Task: estimate the PBE+U result for orthorhombic NiZnGeO$_4$ (Pnma).
Answer: net magnetization 0.00 Bohr magnetons per atom

Q: What does DFT (PBE) give for orthorhombic In$_2$GaPAs$_2$ (Imm2)?
A: The bulk modulus B is 55 GPa.

Task: estimate the rSCAN result for orthorhombic MnFePtCo (Pmmm) ((100) plane strained biaxially by +1%) (remark: doubtful: it relaxed to a cell whose proportions differ from the given one's by over 8%).
Answer: density of states within about 0.4 eV of the Fermi energy 0.695 states/eV per atom, maximum local spin moment 3.623 Bohr magnetons, elastic strain energy 0.717 meV/atom and average in-plane stress (tensile positive) 0.963 GPa

Q: What does DFT (PBE) give for TiSi5C6 (R3)?
A: The reciprocal of the direction-averaged inverse hole effective mass is 1.600 m₀.

Q: What does PBE+U give for hexagonal Mn$_2$Se$_3$O$_9$ (P6$_3$/m)?
A: The net magnetization is 0.57 Bohr magnetons per atom.

Q: What does DFT (PBE) give for YTiZr2 (P3m1)?
A: The cell volume per atom is 23.7 Å3/atom.

Q: What does SevenNet-l3i5 (machine-learned potential) give for orthorhombic HfZrGe$_2$O$_8$ (C222)?
A: The lowest q = 0 optical phonon frequency ν$_{opt}$ (minus sign if imaginary) is 75.56 1/cm.

Task: estimate the DFT (PBE) result for hexagonal Ti$_4$TeSe$_3$ (P$\bar{6}$m2) (at the lattice parameters of Ti$_4$TeS$_3$).
Answer: density of states within about 0.2 eV of the Fermi energy 0.544 states/eV per atom

Q: What does r2SCAN meta-GGA give for tetragonal CoPd$_3$Ni$_2$Si$_3$ (I$\bar{4}$m2) (at p = 6 GPa)?
A: The cell volume per atom is 13.8 Å3/atom.

Q: What does DFT (PBEsol) give for K2TaNbO6 (Fm-3m) (at 7.5 GPa)?
A: The calculated direct band gap is 1.905 eV.

Q: What does DFT-LDA give for rhombohedral GaBP$_2$ (R3m) (remark: doubtful: the gap is so narrow that the bands may be inverted)?
A: The reciprocal of the direction-averaged inverse hole effective mass is 0.254 m₀.

Task: estimate the revTPSS result for tetragonal SrPbTiSnO$_6$ (P4mm) (at the lattice parameters of BaSrTiSnO$_6$) (remark: doubtful).
Answer: effective mass of electrons 0.73 m₀